Computed values

| Compound | Symmetry | Case | expt. | Method | Result |
|---|---|---|---|---|---|
| L12 Ni3Ge | Pm-3m | - | - | SCAN | mean Fermi velocity 1.685 10⁵ m/s |
| BaSrNbTiO6 | Pmmm, no. 47 | - | - | PBEsol | density of states within about 0.2 eV of the Fermi level 0.212 states/eV per atom |
| InC | Fm-3m, no. 225 | - | - | PBEsol | density 7.819 g/cm³; mean distance to the nearest neighbour 2.379 Å; lattice constant a 4.758 Å; mean distance from the C site to its 6 nearest neighbours 2.379 Å |
| Sr2ZrPbO6 | Fm-3m, no. 225 | - | - | LDA | calculated band gap 2.6 eV |
| Sr2ZrFeO6 | Fm-3m | +1.6% uniaxial strain along [110] | - | PBE | density of states within about 0.2 eV of the Fermi level 0.367 states/eV per atom; spin polarisation near the Fermi level -99.95 %; largest spin moment on one atom 1.605 μB; energy relative to the unstrained cell 2.166 meV/atom; uniaxial stress, positive in tension 3.479 GPa |
| ZnSnAs2 | P3m1 | - | ZnSnAs2 (I-42d): formation enthalpy -58.6 kJ/mol, or -0.152 eV/atom | PET-OMat-S (machine-learned potential) | formation energy -0.1 eV/atom |
| LiAuSb | P4/nmm | - | - | MACE-MPA-0 (machine-learned potential) | lowest optical phonon at the zone centre (negative if imaginary) -39.25 cm⁻¹ |
| Fe3PdNi2 | C2/m, no. 12 | - | - | PBEsol | lattice constant a 10.72 Å; lattice constant b 2.586 Å; lattice constant c 5.201 Å; density 9.299 g/cm³; mean distance to the nearest neighbour 2.460 Å; β of the conventional cell 104.2 ° |